First-principles data

When gaseous MoO2(acac)2⁺ (doublet, cation of: bis(acetylacetonato)dioxomolybdenum) is calculated with ωB97X-D3(BJ), the lowest Hirshfeld atomic spin population of any monatomic O ligand on the central Mo is 0.00, the maximum Hirshfeld spin population on a single terminal O atom bonded to the central Mo is 0.01, the lowest Hirshfeld spin population on one acetylacetonato ligand is 0.00 and the highest Hirshfeld spin population on one acetylacetonato ligand is 0.99.